First-principles data

LuCuIn (P-62m), (10-10) surface, 12.6 Å film
functional: hybrid DFT (HSE06)
remark: doubtful
electronic density of states near the Fermi level (within about 0.2 eV): 0.462 states/eV per atom

beta-iron disilicide
functional: DFT (LDA)
remark: doubtful: it includes the strain energy of another functional's geometry
formation energy per atom: -0.6 eV/atom
measured: formation enthalpy = -18.6 kcal/mol (298 K)

W$_{2}$RuNi$_{2}$Si$_{4}$(11$\bar{2}$0) slab (P3m1), 5.9 Å thick
functional: hybrid DFT (HSE06)
electronic density of states near the Fermi level (within about 0.2 eV): 0.366 states/eV per atom

Ga$_{2}$Al$_{3}$BAs$_{6}$ (Pm), neutral V$_\text{Al}$ (site 2 of 3), 24-site supercell, all Δμ = 0 relative to the elemental phases
functional: PET-OMAD-S (machine-learned potential)
formation energy E$_{f}$: 3.2 eV

chalcopyrite ZnSnAs2 (I-42d), W substituting for Zn, 1 in 8
functional: DFT (PBEsol)
substitution energy: 3.0 eV

ScHfZr$_{2}$ (Pnma)
functional: PET-OMAD-S (machine-learned potential)
remark: without LO-TO splitting
highest optical phonon frequency at Γ: 215 1/cm

pyrite-type lead(IV) oxide, Ir$_\text{Pb}$, substitution level 1/8
functional: r2SCAN+rVV10
substitution energy: 0.5 eV

CoNi5S8 (F-43m), Se substituting for S (next to 4 Ni), 6.25% Se
functional: HSE12s
electronic density of states near the Fermi level (within about 0.4 eV): 0.355 states/eV per atom